Simulation summary

## MgNiO2 (P4/mmm)
SOGGA results
density of states within about 0.2 eV of the Fermi level: 0.417 states/eV per atom
mean Fermi velocity: 4.480 10⁵ m/s
largest spin moment on one atom: 0.055 μB